At the r2SCAN meta-GGA level, rhombohedral CaLi6O6Pb2 (space group R-3, No. 148) shows an electron DOS mass of 4.59 m0, a m*e along the lightest axis of 0.87 m0, a m*e along the heaviest axis of 2.88 m0, an interband spacing to the next-higher band at the electron band edge of 1.46 eV, a DOS effective mass md* for holes of 14.65 m0 and a lowest hole effective mass in any crystal direction of 4.44 m0.

At the r²SCAN+rVV10 level, orthorhombic Al4CrH5O10 (space group Pnma, No. 62) shows a volumetric mass density of 3.62 g/cm^3, an E_compound − E_competing phases of 6 meV atom⁻¹ and an atomisation energy per atom of 5.38 eV atom⁻¹.

At the r2SCAN meta-GGA level, orthorhombic Ca2FP (space group Pmmn, No. 59) shows a computed smallest valence-to-conduction band separation at the same k-point of 1.45 eV.

At the r²SCAN+rVV10 level, orthorhombic CdCsLuTe3 (space group Cmcm, No. 63) shows a volumetric mass density of 6.16 g/cm^3, an E_compound − E_competing phases of -13 meV atom⁻¹ and an atomisation energy per atom of 3.61 eV atom⁻¹. Experiment gives it a density of 6.106 g/cm³ (orthorhombic, X-ray density).

According to vdW-DF-cx, orthorhombic Br3InK2 (space group Immm, No. 71) has a cell volume per atom of 35.6 Å³/atom.

At the r²SCAN+rVV10 level, tetragonal CsI5Sn2 (space group I4/mcm, No. 140) shows an electron effective mass m* of 0.31 m0.

According to a learned potential, harmonic, on a structure that the potential relaxed and DFT didn't, Pt4CuGaGe (space group P4/mmm) has a minimum optical mode frequency at Γ from a machine-learning force field (MLFF, imaginary modes negative) of 71 1/cm, a maximum phonon frequency at Γ from a machine-learned interatomic potential (no NAC) of 256 1/cm, a phonon ω_min over cell-doubling q (ML potential, < 0 if imaginary) of 39 1/cm, an imaginary soft-mode frequency from an ML potential (most negative value, 0 if none) of 0 1/cm, a highest phonon frequency from a machine-learned interatomic potential of 269 1/cm and a first moment of the normalised phonon DOS from a machine-learned potential of 145 1/cm.

According to HSE06 hybrid DFT, NiAs-type barium oxide has an E_compound − E_competing phases of 23 meV atom⁻¹.